DFT results

Mg₄Zr₃TiO₁₂ [P-1] by MACE-MPA-0 (machine-learned potential) => bulk modulus 166 GPa
Mg₂SeTe [P4/mmm] by PBEsol => bulk modulus 56 GPa
Rh₂Co₄Pt [R3m] by PET-OMat-S (machine-learned potential) => bulk modulus 206 GPa
Ca₂MgSbBi [Cmc2₁] by PBEsol => bulk modulus 36 GPa
Sr2BiSbO6 [R3] by MACE-MPA-0+D3(BJ) (machine-learned potential) => bulk modulus 97 GPa
HfZrPd₁₂In₂ [I4/mmm] by PBEsol => bulk modulus 184 GPa
lanthanum polonide [Fm-3m] by rev-vdW-DF2 => bulk modulus 52 GPa
Be₆Mn₈Si₆O₂₄SeS [P23] by HSE06 (remark: not the ground state) => bulk modulus 123 GPa
CaMgS₂O₈ [P-3m1] by PBEsol => bulk modulus 80 GPa
Sc₄RuCo [I422] by PBEsol => bulk modulus 98 GPa
W₂Mo₄AlGa [Pmmm] by PET-OMAD-S (machine-learned potential) => bulk modulus 238 GPa
Sc₈CdAg₃ [C2/m] by MACE-MPA-0 (machine-learned potential) => bulk modulus 54 GPa
CuCdHgAlSe₄ [I-4] by MACE-MPA-0 (machine-learned potential) => bulk modulus 49 GPa
Nb5Ge [Cmmm] by SevenNet-l3i5 (machine-learned potential) (remark: doubtful: it relaxed to a cell whose proportions differ from the given one's by over 8%) => bulk modulus 171 GPa
Sr₄Te₃ [R-3m] by PET-OMat-S (machine-learned potential) => bulk modulus 23 GPa
Ba₂PbBr₃I₃ [P-62m] by r²SCAN => bulk modulus 30 GPa